r²SCAN predicts that ordered P-for-Cu substitution (1 per 16 Cu sites) in copper (Fm-3m) (neutral Im-3m Cu15P cell) (remark: good to about 1 Å³) has a volume change per P atom relative to the pure host of 1.0 Å^3.